crystal  case  method  remark  substitutional formation energy E_form (Ru supplied by solid ruthenium, Si removed to solid silicon) [eV]  segregation energy relative to the equivalent site 5.0 Å below the surface (negative if this site is favored) [eV]
Ru substituting for one Si atom in the top layer of Si/Ti-terminated TiSi(210)  b shortest, a longest axis (b < c < a)  rev-vdW-DF2  this method missed its lab check on pure metals  1.66  0.14